formula, symmetry, system, method, result
FrGaO2, "I-42d, No. 122", -, r2SCAN, hole conductivity effective mass (directional harmonic mean) 2.463 mₑ; modulus of rigidity (Hill average) 32.23 GPa; E_VRH 84.57 GPa; stiffness matrix element C11 143.5 GPa; stiffness matrix element C12 31.03 GPa
GaHI, "Immm, No. 71", -, evGW0@PBEsol, computed band gap Eg 3.05 eV
BaLi2O4Ti, "I-42m, No. 121", -, MACE-MPA-0 (machine-learned potential), formation energy per atom -2.77 eV/atom
BaPtCd3, I4mm, on the lattice of BaPtIn3, PBEsol, density of states N(E) averaged over approximately EF ± 0.2 eV 0.518 states/eV per atom